First-principles data

Formula	Symmetry	Functional	Result
V3LaO9	P2_1/m, #11	r2SCAN	rms displacement along one axis at 0 K (La) 0.037 Å; rms displacement along one axis at 0 K (V) 0.040 Å; rms displacement along one axis at 0 K (O) 0.063 Å
TaSr2Li3N4	Pnnm, #58	r2SCAN	rms displacement along one axis at 0 K (Li) 0.082 Å; rms displacement along one axis at 0 K (Sr) 0.042 Å; rms displacement along one axis at 0 K (Ta) 0.028 Å; rms displacement along one axis at 0 K (N) 0.060 Å
α-tantalum oxide phosphate	-	r2SCAN	rms displacement along one axis at 0 K (Ta) 0.026 Å; rms displacement along one axis at 0 K (P) 0.037 Å; rms displacement along one axis at 0 K (O) 0.057 Å
Li2U3O15P2	I4_1/amd, #141	r2SCAN	rms displacement along one axis at 0 K (Li) 0.094 Å; rms displacement along one axis at 0 K (U) 0.029 Å; rms displacement along one axis at 0 K (P) 0.041 Å; rms displacement along one axis at 0 K (O) 0.066 Å
La2OSeF2	R-3m, #166	r2SCAN	rms displacement along one axis at 0 K (La) 0.033 Å; rms displacement along one axis at 0 K (O) 0.061 Å; rms displacement along one axis at 0 K (Se) 0.042 Å; rms displacement along one axis at 0 K (F) 0.063 Å
Cr2Sr5N6	C2/c, #15	r2SCAN	rms displacement along one axis at 0 K (Sr) 0.043 Å; rms displacement along one axis at 0 K (Cr) 0.038 Å; rms displacement along one axis at 0 K (N) 0.061 Å
NiSc3C4	Immm, #71	r2SCAN	rms displacement along one axis at 0 K (Sc) 0.039 Å; rms displacement along one axis at 0 K (Ni) 0.037 Å; rms displacement along one axis at 0 K (C) 0.055 Å
W7MoSe16	P-6m2	r²SCAN+rVV10	rms displacement along one axis at 0 K (W) 0.027 Å; rms displacement along one axis at 0 K (Mo) 0.031 Å; rms displacement along one axis at 0 K (Se) 0.036 Å
ordered CuIn0.5Ga0.5Se2	I-42m, #121	r2SCAN	rms displacement along one axis at 0 K (Cu) 0.054 Å; rms displacement along one axis at 0 K (In) 0.041 Å; rms displacement along one axis at 0 K (Ga) 0.044 Å; rms displacement along one axis at 0 K (Se) 0.042 Å
Ti2Pt2AlSb	I-42d	r2SCAN	rms displacement along one axis at 0 K (Ti) 0.040 Å; rms displacement along one axis at 0 K (Pt) 0.029 Å; rms displacement along one axis at 0 K (Al) 0.048 Å; rms displacement along one axis at 0 K (Sb) 0.032 Å
Hf3Mn2S8	C2/m, #12	r2SCAN	rms displacement along one axis at 0 K (Mn) 0.050 Å; rms displacement along one axis at 0 K (Hf) 0.034 Å; rms displacement along one axis at 0 K (S) 0.051 Å
Bi2Ba2Si4O13	C2/c, #15	r2SCAN	rms displacement along one axis at 0 K (Ba) 0.038 Å; rms displacement along one axis at 0 K (Bi) 0.032 Å; rms displacement along one axis at 0 K (Si) 0.042 Å; rms displacement along one axis at 0 K (O) 0.061 Å
CaMg2SbAs	P3m1	r²SCAN+rVV10	rms displacement along one axis at 0 K (Ca) 0.055 Å; rms displacement along one axis at 0 K (Mg) 0.059 Å; rms displacement along one axis at 0 K (Sb) 0.039 Å; rms displacement along one axis at 0 K (As) 0.043 Å
BaY2MgO5	Immm	r2SCAN	rms displacement along one axis at 0 K (Ba) 0.038 Å; rms displacement along one axis at 0 K (Y) 0.034 Å; rms displacement along one axis at 0 K (Mg) 0.050 Å; rms displacement along one axis at 0 K (O) 0.059 Å
BaCaTi2O6	Amm2	r2SCAN	rms displacement along one axis at 0 K (Ba) 0.034 Å; rms displacement along one axis at 0 K (Ca) 0.051 Å; rms displacement along one axis at 0 K (Ti) 0.038 Å; rms displacement along one axis at 0 K (O) 0.059 Å
In5CuTe8	P-42m, #111	r²SCAN+rVV10	rms displacement along one axis at 0 K (Cu) 0.056 Å; rms displacement along one axis at 0 K (In) 0.044 Å; rms displacement along one axis at 0 K (Te) 0.043 Å